[N12] KCdSbCl6(11-20) slab [P312], film 6.8 angstroms in thickness: electron affinity = 3.41 eV
[HSE12] Sn3S4Se2, neutral S-on-Se antisite defect (SSe) in a sheet, 36 atoms per supercell (remark: doubtful): electron affinity = 4.83 eV
[MGGAC] KInTe2 [I4/mcm], (100) surface, 8.6 Å film: electron affinity = 3.58 eV
[vdW-DF2] Na3Sr2CaSb2Bi(010) slab [Amm2], film 20.9 angstroms in thickness: electron affinity = 2.84 eV
[r2SCAN+rVV10] cotunnite-type MnF2(001) slab, film 3.4 angstroms in thickness (remark: not the ground state): electron affinity = 3.04 eV
[vdW-DF-cx] Rb2NaIrBr6(10-10) slab [P-3m1], film 19.1 angstroms in thickness: electron affinity = 3.10 eV
[hybrid DFT (HSE06)] Cs2KRhCl6(110) slab [Fm-3m], film 14.9 angstroms in thickness: electron affinity = 3.47 eV
[DFT (r2SCAN)] Ca2MgS3(10-10) slab [P-3m1], film 10.1 angstroms in thickness: electron affinity = 3.11 eV